Computed values

We ran r2SCAN on the Zr-Rh-Pb compound Zr<sub>2</sub>Rh<sub>2</sub>Pb in P4/mbm, no. 127 and found that its energy of formation is -0.7 eV/atom.

We ran r2SCAN on H<sub>i</sub> in cubic Laves phase ErAl<sub>2</sub> (remark: 4f moments left out) and found that its binding energy of one added H atom is -0.11 eV, its volume that one added H atom takes up is 2.3 Å³ and its change of the cell's net moment with one H atom added is 0.00 μB.

As measured, Cs2S (Pnma) has a density of 4.19 g/cm³ (direct density measurement). We ran rev-vdW-DF2 on Cs2S in R-3m and found that its density is 3.92 g/cm³ and its energy above competing phases is 58 meV/atom.

When Nb<sub>2</sub>Mo<sub>3</sub>O<sub>13</sub>Cl<sub>2</sub> in Pm, no. 6 is calculated with r2SCAN+rVV10, the density is 4.09 g/cm³, the energy above competing phases is 36 meV/atom and the cohesive energy is 5.80 eV/atom.